DFT results

When Ni9Y2Ca in R3m is calculated with r2SCAN, the worst-axis ρ0λ is 19.2 ×10⁻¹⁶ Ω m² and the charge-current spin polarization Pj is 6 %.
When AlPtLa4 in P21/m is calculated with r2SCAN, the V/N is 29.6 Å³ per atom.
We ran r2SCAN on La5Si4 in P41212 and found that its plasma frequency is 1.15 eV, its square root of the mean-square Fermi velocity is 1.46 ×10⁵ m/s, its ρλ is 59.0 ×10⁻¹⁶ Ω m², its minimum plasma frequency is 1.12 eV, its maximum plasma energy ħω_p is 1.22 eV and its ρλ along the most favorable axis is 54.2 ×10⁻¹⁶ Ω m².
We ran r²SCAN+U on FeSbO4 in I-4m2 and found that its Bader volume averaged over Fe sites is 8.0 Å^3, its Bader volume averaged over Sb sites is 9.0 Å^3 and its Bader volume averaged over O sites is 14.4 Å^3.